Simulation summary

crystal & symmetry & theory & cell volume per atom [Å3/atom] \\
\hline
Ra2CeO4 & Pbam & DFT-r2SCAN & 19.7 \\